A S self-interstitial (Sᵢ) in Cu₂SiS₃ (Cmc2₁, no. 36) was studied in r2SCAN with HSE06 band edges (remark: further charges may be stable), where its (0/2−) defect level above the top of the valence band equals 1.69 eV and its (0/2−) defect level below the bottom of the conduction band equals 0.70 eV.

Within r2SCAN with HSE06 band edges, interstitial H in Sr2AlNbO6 (Fm-3m) is found to have a (+/0) defect level above the top of the valence band of 3.71 eV, a donor ionization energy (+/0) of 0.81 eV, an acceptor ionization energy (0/−) of 3.89 eV and a (0/−) defect level below the bottom of the conduction band of 0.62 eV.

Within r2SCAN+rVV10 with HSE06 band edges, a vacancy on the Sb sublattice (V_Sb) in HgGa₄Sb₄Te (R3m, no. 160) (at (0, 0, 0.05), Wyckoff 3a) (remark: further charges may be stable) is found to have an acceptor ionization energy (0/−) of 0.09 eV and a (0/−) defect level below the bottom of the conduction band of 0.48 eV.

An As self-interstitial (Asᵢ) in InAsSe₃ (C2/m, no. 12) was studied in r2SCAN+rVV10 with HSE06 band edges (remark: further charges may be stable), where its (+/0) defect level above the top of the valence band equals 0.83 eV and its donor ionization energy (+/0) equals 0.05 eV.

Within DD-RSH-CAM, Te vacancy in Hg2Cd2ZnTe5 (I-4m2) (site 2c at 0 0.5 0.25) is found to have a (2+/0) defect level above the top of the valence band of 0.57 eV and a (2+/0) defect level below the bottom of the conduction band of 0.58 eV.

N at the O position (N_O) in AlGeO₃ (P3̄1m, no. 162) was studied in r2SCAN with HSE06 band edges, where its acceptor ionization energy (0/−) equals 2.44 eV and its (0/−) defect level below the bottom of the conduction band equals 2.59 eV.

Ho at the Li position (Ho_Li) in α-pentalithium aluminate (direct coordinates 0.17 0.62 0.61, Wyckoff symbol 8c) was studied in HSE06 hybrid DFT (remark: further charges may be stable; 4f levels left out), where its (2+/+) defect level above the top of the valence band equals 5.05 eV, its (2+/+) defect level below the bottom of the conduction band equals 1.58 eV, its (+/0) defect level above the top of the valence band equals 5.64 eV and its donor ionization energy (+/0) equals 0.99 eV.

A vacancy on the O sublattice (V_O) in La₂Ti₂O₅S₂ (I4/mmm, no. 139) (at (x, y, z) = (0, 0.5, 0.09), Wyckoff 8g) was studied in r2SCAN with HSE06 band edges (remark: further charges may be stable; By its imaginary polar vibration the perfect crystal would distort at 0 K, and these numbers are for the undistorted form), where its (2+/+) defect level above the top of the valence band equals 1.83 eV and its (2+/+) defect level below the bottom of the conduction band equals 0.24 eV.

Sn at the Zr position (Sn_Zr) in monoclinic zirconium oxide (P2₁/c, no. 14) was studied in HSE06 hybrid DFT, where its (0/2−) defect level above the top of the valence band equals 4.36 eV and its (0/2−) defect level below the bottom of the conduction band equals 0.89 eV.

Within r2SCAN meta-GGA, Al at the Si position complexed with B at the Si position (Al_Si–B_Si) in 4H-carborundum is found to have an acceptor ionization energy (0/−) of 0.19 eV and a (−/2−) defect level above the top of the valence band of 0.70 eV.

Within HSE06 hybrid DFT, a vacancy on the Si sublattice (V_Si) in BaY₂Si₂O₇F₂ (P1̄, no. 2) (Wyckoff position 2i (0.27, 0.93, 0.22)) is found to have a (2−/4−) defect level above the top of the valence band of 3.63 eV and a (2−/4−) defect level below the bottom of the conduction band of 3.30 eV.

A vacancy on the F sublattice (V_F) in Na₂UF₈ (I4/mmm, no. 139) was studied in r2SCAN with HSE06 band edges, where its (+/0) defect level above the top of the valence band equals 3.19 eV and its donor ionization energy (+/0) equals 1.47 eV.